Simulation summary

With PET-OMat-S (machine-learned potential), we obtain for Cr5 V1 (space group Cmmm, No. 65) an E_f of 0.0 eV atom⁻¹. With DFT (LDA), we obtain for Al1 In4 P2 Sb3 (space group C2, No. 5) (remark: doubtful: it includes the strain energy of another functional's geometry) an E_f of -0.1 eV atom⁻¹. Calculations on a 2D sheet of Pt1 S6 Sn2 with hybrid DFT (HSE06) (remark: doubtful: it includes the strain energy of another functional's geometry) yield an E_f of -0.4 eV atom⁻¹. With DFT (r2SCAN), we obtain for Cd2 Hg2 S1 Se2 Te1 (space group Amm2, No. 38) an E_f of -0.4 eV atom⁻¹. With DFT (LDA), we obtain for Ga2 Mg1 N4 Si1 (space group Pmm2, No. 25) (remark: doubtful: it includes the strain energy of another functional's geometry) an E_f of -1.0 eV atom⁻¹. With DFT (r2SCAN), we obtain for Fr8Pd4SbAs3 (space group Imm2) an E_f of -0.4 eV atom⁻¹. With LAK, we obtain for In3 Mn2 Ni1 (space group P4/mmm, No. 123) (remark: doubtful: it includes the strain energy of another functional's geometry) an E_f of 0.0 eV atom⁻¹. With DFT (LDA), we obtain for Tl4Ga4Se7Te (space group P3m1) (remark: doubtful: it includes the strain energy of another functional's geometry) an E_f of -0.3 eV atom⁻¹. With DFT-PBEsol, we obtain for Mg1 Nb2 Pt4 Zn1 (space group R-3m, No. 166) an E_f of -0.5 eV atom⁻¹. With DFT-PBEsol, we obtain for Ag3 Sb2 Y1 (space group P-3m1, No. 164) an E_f of -0.3 eV atom⁻¹. With hybrid DFT (HSE06), we obtain for NbRh2Co (space group Ama2) an E_f of -0.3 eV atom⁻¹. Calculations on Fe9 O10 (space group P-1, No. 2) with hybrid DFT (HSE06) (remark: not the ground state; doubtful: it includes the strain energy of another functional's geometry) yield an E_f of -1.5 eV atom⁻¹. Calculations on Hf1 Pt2 S2 Se4 (space group P3m1, No. 156) with DFT (LDA) (remark: doubtful: it includes the strain energy of another functional's geometry) yield an E_f of -0.8 eV atom⁻¹. With hybrid DFT (HSE06), we obtain for Cs1 Ga6 (space group Pm-3m, No. 221) (remark: doubtful: it includes the strain energy of another functional's geometry) an E_f of 0.0 eV atom⁻¹. Calculations on TiPdZn6 (space group C2/m) with DFT (r2SCAN) yield an E_f of -0.2 eV atom⁻¹. Calculations on Co4 Ge3 Ti1 (space group I4/mmm, No. 139) with DFT (r2SCAN) yield an E_f of -0.2 eV atom⁻¹. With DFT (r2SCAN), we obtain for Ni4 Pt7 (space group P-1, No. 2) an E_f of -0.1 eV atom⁻¹. Calculations on Al4 Cd1 Ir4 Mg3 Rh4 (space group P-43m, No. 215) with SevenNet-0 (machine-learned potential) yield an E_f of -0.7 eV atom⁻¹. Calculations on Bi1 O3 Sc1 (space group C2/m, No. 12) with hybrid DFT (HSE06) yield an E_f of -2.4 eV atom⁻¹. Calculations on C3 Mo2 Zr4 (space group P3m1, No. 156) with SCAN (remark: doubtful: it includes the strain energy of another functional's geometry) yield an E_f of -0.5 eV atom⁻¹. Calculations on As1 C2 Cu1 Mn4 (space group P-6m2, No. 187) with hybrid DFT (HSE06) (remark: doubtful) yield an E_f of 0.3 eV atom⁻¹. With MS-PBEl, we obtain for MnCu2TeO6 (space group R3) (remark: doubtful: it includes the strain energy of another functional's geometry) an E_f of -0.8 eV atom⁻¹. Calculations on Ca2 Ge3 O8 (space group C2/m, No. 12) with WC (remark: doubtful: it includes the strain energy of another functional's geometry) yield an E_f of -2.3 eV atom⁻¹. With DFT (LDA), we obtain for Ca2 Ga3 Mg1 Pd4 (space group P-4m2, No. 115) (remark: doubtful: it includes the strain energy of another functional's geometry) an E_f of -0.7 eV atom⁻¹.